Crystal  Symmetry  System  Theory  Remark  Result
Au₂Sr₄N  I4/mmm  -  SevenNet-0 (machine-learned potential)  without LO-TO splitting  ω_max(Γ) 260 cm^-1
In₂Ir₂Sr  P4/nmm  neutral vacant iridium site (Vac_Ir) (4-fold site), 30-atom supercell  r2SCAN+D3(BJ)-ATM  -  DOS near EF (about ±0.4 eV) 0.434 states/eV per atom
Fr8Hg2AsP3  Pm  -  DFT (PBEsol)  doubtful: it relaxed to a cell whose proportions differ from the given one's by over 8%  energy of mixing ΔE_mix (reference states: Fr₄HgP₂ and Fr₄HgAs₂, both in space group R3̄m) 0.487 meV per atom
La3Ni7Cu2  C2/m  (100) surface, 8.2 Å film  HISS  -  DOS near EF (about ±0.2 eV) 0.417 states/eV per atom
Mo₃NbTi₂  Amm2  (010)-oriented surface, 4.4 Å thin film  HISS  -  calculated bandgap 0.0 eV
Zr₅Te₄  I4/m  (001)-oriented surface, 3.8 Å thin film  r2SCAN meta-GGA  doubtful: the gap is so narrow that the bands may be crossed or inverted  calculated lowest direct bandgap 0.138 eV
Ag₂LaMg  P6₃/mmc  (112̄0)-oriented surface, 9.6 Å thin film  MS-B86bl  doubtful: it includes the strain energy of another functional's geometry  surface energy 0.8 J/m^2
wurtzite-stannite ZnAg₂GeS₄  -  cadmium-for-zinc substitution (Cd_Zn), substituted fraction x = 1/4  r2SCAN meta-GGA  -  ΔE_sub 0.3 eV
Rh₄FeSi₂  R3̄m  (101̄1)-oriented surface, 10.4 Å thin film  vdW-DF-C09  -  DOS near EF (about ±0.2 eV) 0.634 states/eV per atom; spin polarization near EF -15.17 %; maximum atom-resolved spin moment 3.074 μ_B
Sc12FeAl3  P4/mmm  neutral Fe-on-Al antisite (site 2 of 2), 32-atom cell  DFT (PBEsol)  -  DOS near EF (about ±0.4 eV) 1.357 states/eV per atom; spin polarization near EF -7.83 %; net magnetic moment of the simulation cell (spin only) 3.205 μ_B; maximum atom-resolved spin moment 2.439 μ_B
YNi11Si  C2/m  neutral Si-on-Ni antisite (next to 12 Ni, 1 Si and 1 Y), 26-atom cell  HSE06 hybrid DFT  -  DOS near EF (about ±0.4 eV) 0.284 states/eV per atom; spin polarization near EF -4.84 %; net magnetic moment of the simulation cell (spin only) 13.41 μ_B; maximum atom-resolved spin moment 0.996 μ_B
AlCuNiZr  F4̄3m  -  HISS  -  DOS near EF (about ±0.4 eV) 0.299 states/eV per atom
BiAgFr₂I₆  Fm3̄m  lead-for-bismuth substitution (Pb_Bi), substituted fraction x = 1/4  HSE06 hybrid DFT  doubtful  ΔE_sub 0.2 eV
Pt₂S₂SeTe  Cm  neutral selenium on the tellurium site (Se_Te) (site 2 of 2), 36-atom supercell  r2SCAN+rVV10  doubtful: the average over energy may be far from the value at the Fermi level itself, and can even change the other way  DOS near EF (about ±0.4 eV) 0.167 states/eV per atom
CrGaB2O6  R-3  Si substituting for B, 1 in 8  r2SCAN meta-GGA  -  calculated largest eigenvalue gap in the neighborhood of the Fermi level 2.615 eV; calculated E_LUMO − E_HOMO 0.000 eV
SnGa₂La₂  P4/mbm  neutral vacant gallium site (Vac_Ga), 30-atom simulation cell, with respect to the elemental phases  HSE06 hybrid DFT  doubtful: it includes the strain energy of another functional's geometry  energy of formation 1.3 eV